Compound  Space group  Case  Method  Remark  Substitution energy E_sub [eV]
Au1 In8 Y2  #65  La_Y, site fraction 1/6  PET-OMat-S (machine-learned potential)  -  -0.41
InAl3P3As  Pmm2  Ge substituting for P (site 3 of 3), 1 in 12  PBEsol  -  2.18
HgCN2  P21/c  As substituting for C, 1 in 8  HSE06  doubtful: it includes the strain energy of another functional's geometry  3.19
Cu1 Rh1 S4 Si1  #74  Pb_Rh, site fraction 1/4  r2SCAN+rVV10  -  2.88
Ge1 Ru4 Si3  #123  In_Ge, site fraction 1/4  BEEF-vdW  doubtful: it includes the strain energy of another functional's geometry  1.05
H6 K2 Ni1 Pd1  #164  Fe_Ni, site fraction 1/6  HSE06  -  1.21
Bi2 S3 Sb2  #166  Pb_Sb, site fraction 1/8  LDA  -  0.63
Cd6ZnS7  F222  Ga substituting for Cd (site 1 of 3), 1 in 12  r2SCAN  -  1.18